First-principles data

Task: estimate the DD-PBE0 on HSE06 geometries result for nitrogen at the oxygen position complexed with silicon at the indium position in bixbyite indium oxide (charge +3, spin 1/2, on the In site with 6 O at a mean 2.19 Å, about C1 symmetry, nucleus: In with 6 O at 2.11 to 2.35 Å, 3.22 Å from the atom with the most spin) (remark: the isotropic part lacks core polarization).
Answer: isotropic ¹¹⁵In hyperfine coupling a 41.2 MHz and axial ¹¹⁵In hyperfine coupling b (A∥ = a + 2b) 5.32 MHz

Q: What does r2SCAN on HSE06 geometries give for Zn on Ga's site next to interstitial H in InGaZnO4 (space group P2/m) (Ga and Zn ordered in rows, charge +1, spin 1/2, about C1 symmetry, nucleus: In with 6 O at 2.15 to 2.24 Å, 4.66 Å from the atom with the most spin) (remark: the isotropic part lacks core polarization)?
A: The isotropic ¹¹⁵In hyperfine coupling a is -38.7 MHz and the axial ¹¹⁵In hyperfine coupling b (A∥ = a + 2b) is 0.53 MHz.

Task: estimate the DD-PBE0 on HSE06 geometries result for an indium interstitial in zincblende indium phosphide (space group F-43m) (charge +2, spin 1/2, about Td symmetry, nucleus: In with 4 P at 2.62 Å and 6 In at 3.14 Å, part of the defect and with the most spin) (remark: the isotropic part lacks core polarization).
Answer: isotropic ¹¹⁵In hyperfine coupling a 6458 MHz and axial ¹¹⁵In hyperfine coupling b (A∥ = a + 2b) 0.00 MHz